DFT results

Al₂Ga₃As₂Sb₃ (I4̄m2) / r2SCAN meta-GGA / m_e* 0.06 mₑ
RuCo2NiAl4 (P4/mmm), neutral Ru vacancy, 32-atom cell, from the pure elements / OFR2 (remark: doubtful: it includes the strain energy of another functional's geometry) / formation enthalpy 1.92 eV
VSe₂ (P6̄m2), two-dimensional structure, 1 layer / r2SCAN+D3(BJ) / net magnetic moment μ 0.33 Bohr magnetons per atom
AlGa₂InAs₄ (Pmm2), point defect Vac_As⁰ (next to 2 Al and 2 In), 32-atom cell / MS-B86bl / net magnetic moment of the simulation cell (spin only) 0.923 Bohr magnetons / largest local spin magnetic moment μ_spin 0.066 Bohr magnetons
CrAsTe (P2₁3), (001) facet, 12.5 Å film / PET-OMat-S (machine-learned potential) / surface energy γ 0.59 J/m2
YMg₅Ca₂ (I4/mmm), (100) facet, 5.3 Å film / r2SCAN+D3(BJ)-ATM / surface energy γ 0.83 J/m2
PtZrSi (P6̄2m), (101̄0) facet, 20.8 Å film / r2SCAN meta-GGA / surface energy γ 2.14 J/m2
Lu₂Y₂La₂O₉ (P3̄m1), point defect Sc_Y, 1 in 6 / PET-OMat-S (machine-learned potential) / substitutional energy 0.53 eV
ZnNi₂RhSc₄ (R3̄m), point defect Ru_Rh, 1 in 4 / DFT-LDA / electronic density of states near the Fermi level (within about 0.4 eV) 0.682 states/eV per atom
double perovskite TaAlSr₂O₆ (Fm3̄m), point defect Au_Ta, 1 in 4 / AM05 (remark: doubtful: it includes the strain energy of another functional's geometry) / substitutional energy 11.61 eV
Nb5Mo4Al (P4/mmm), neutral H interstitial, 40-atom cell / r2SCAN meta-GGA / electronic density of states near the Fermi level (within about 0.4 eV) 0.597 states/eV per atom
Ag₂S (P2₁2₁2₁), (100) facet, 8.8 Å film / HSE06 hybrid DFT / calculated E_g (direct) 2.373 eV; vs observed: bulk Ag2S (P21/c): band gap = 1.03 eV
Zn₃Ti₉CN₂ (P3̄m1) / DFT-LDA / electronic density of states near the Fermi level (within about 0.4 eV) 0.678 states/eV per atom
Ga₇InSe₄S₄ (Pm), point defect As_Se (site 3 of 4), 1 in 8 / r2SCAN+D3(BJ) / substitutional energy 1.65 eV
ZrZnInAl (Pmmm) / r2SCAN meta-GGA / length of lattice vector a 4.138 Å / lattice parameter b 4.167 Å / c 4.254 Å
Ca6Sn2O (P-3m1) / MACE-MPA-0 (machine-learned potential) / shear modulus (VRH average) 25.07 GPa / VRH Young's modulus 61.81 GPa / stiffness matrix element C11 84.39 GPa / stiffness matrix element C12 26.39 GPa / stiffness matrix element C13 14.65 GPa / stiffness matrix element C33 70.21 GPa
Al₄Ni₃Pt (I4/mmm), point defect Vac_Ni⁰ (next to 8 Al, 5 Ni and 1 Pt), 32-atom cell / r2SCAN meta-GGA / mean radial shift ⟨Δr⟩ of the defect's first neighbours (negative if inward) -0.023 Å / maximum host-atom displacement 0.077 Å
Ga₂ZnV (I4̄m2), (100) facet, 3.6 Å film / HSE06 hybrid DFT (remark: doubtful: the cells may be in different spin or electronic states, so their differences needn't come from the stated change) / electron work function 4.15 eV
Nb₇S₁₂ (C2/m), two-dimensional structure, 2 layers / DFT-LDA / electron work function 6.24 eV
Cu₅Pd₄ (Immm), (001) facet, 10.6 Å film / HISS / electronic density of states near the Fermi level (within about 0.2 eV) 0.234 states/eV per atom
La2Pt3HfGe4 (P-4m2) / r2SCAN+SOC / formation energy -1.01 eV atom⁻¹
Ca2CdPSb (Cmc21) / DFT (PBEsol) / absorption edge at α = 10 μm⁻¹ 1.738 eV / R at 589 nm 43.18 % / index of refraction at 589 nm 4.553 / extinction coefficient κ (λ = 589 nm) 1.103 / index of refraction at 193 nm 1.080 / extinction coefficient κ (λ = 193 nm) 1.844
AlGa₂Ni₃ (P3̄m1), (101̄0) facet, 10.5 Å film / HSEsol / electron work function 4.76 eV
RhY₂Si₂ (C2/m), point defect Pt_Rh, 1 in 6 / r2SCAN meta-GGA / substitutional energy -0.37 eV
GaY₅Se₄ (I4/m) / PET-OMAD-S (machine-learned potential) / cell volume per atom 23.4 Å³ per atom
1T-ZrTe₂ (P3̄m1), point defect Na_Zr, 1 in 9 / r2SCAN+D3(BJ) / substitutional energy 2.94 eV
Zr2AlSi2 (C2/c), (010) surface, 7.8 Å film / r2SCAN+SOC / electronic density of states near the Fermi level (within about 0.2 eV) 0.476 states/eV per atom
SnTi₃ (Pm3̄m), point defect Ge_Sn, 1 in 8 / r2SCAN+D3(BJ)-ATM / electronic density of states near the Fermi level (within about 0.4 eV) 1.296 states/eV per atom
RuMoTaTi (F4̄3m), point defect Sc_Ta, 1 in 8 / r2SCAN+D3(BJ)-ATM / substitutional energy 0.98 eV
Nb₃SiN (Cmcm), (110) facet, 9.4 Å film / DFT (PBEsol) / calculated electronic band gap 0.00 eV
NiTi₂ZrSi₄ (Pm), point defect W_Ti (4-fold site), 25% W / AM05 / electronic density of states near the Fermi level (within about 0.4 eV) 0.521 states/eV per atom
Ga₅In₃TeSe₇ (P3m1) / BEEF-vdW / calculated energy gap between occupied and unoccupied states 0.000 eV